Computed values

Within r2SCAN+U, Ti2VO4 (Imma) is found to have a calculated density of 4.54 g/cm^3 and an energy relative to competing phases of 89 meV atom⁻¹.

Zr2Co17(10-14) (R-3m) was studied in r2SCAN meta-GGA, where its surface energy γ equals 2.47 J m-2.